First-principles data

lanthanum digermanide in Fd3̄m, No. 227 | PBE | volumetric mass density: 6.92 g/cm^3 | formation energy with respect to competing phases: 222 meV/atom | E_coh: 4.37 eV per atom | N(E_F): 0.70 per eV per atom; vs expt.: LaGe2 (α-ThSi2 type, I41/amd): density 7.059 g/cm³ (pycnometric)
CoWCl5 in C2/m | r2SCAN+U | volumetric mass density: 4.08 g/cm^3 | formation energy with respect to competing phases: 19 meV/atom
ordered Mg₁.₅Cd₁.₅Bi₂ in P4̄m2, No. 115 | r2SCAN | volumetric mass density: 6.44 g/cm^3 | formation energy with respect to competing phases: 26 meV/atom | E_coh: 1.88 eV per atom | N(E_F): 0.01 per eV per atom
ZrNiAl-type GdPdAl | r2SCAN | volumetric mass density: 7.97 g/cm^3 | formation energy with respect to competing phases: 8 meV/atom | E_coh: 4.76 eV per atom | N(E_F): 0.54 per eV per atom
ScAgSn in Ima2, No. 46 | r2SCAN | volumetric mass density: 7.07 g/cm^3 | formation energy with respect to competing phases: 9 meV/atom | E_coh: 3.88 eV per atom | N(E_F): 0.19 per eV per atom
Co₂VO₄ in R3m, No. 160 | r2SCAN | volumetric mass density: 5.38 g/cm^3 | E_coh: 5.40 eV per atom | N(E_F): 0.346 per eV per atom
Tl₂Hg₂CdTe₄ in Cc, No. 9 | PBEsol | volumetric mass density: 8.41 g/cm^3
Sr₂BN₂I in P6₃/mmc, No. 194 | r2SCAN+rVV10 | volumetric mass density: 4.09 g/cm^3 | formation energy with respect to competing phases: 16 meV/atom | E_coh: 5.04 eV per atom; vs expt.: Sr2BN2I (monoclinic): density 3.936 g/cm³ (calculated from X-ray cell)